First-principles data

| compound | space group | functional | remark | mixing energy relative to Ba₃IrO₆ and Sr₃IrO₆ in the C2/m structure [meV atom⁻¹] |
|---|---|---|---|---|
| IrSrBa₂O₆ | C2/m, monoclinic | HSE06 hybrid DFT | doubtful: two programs disagree under PBEsol | -57.81 |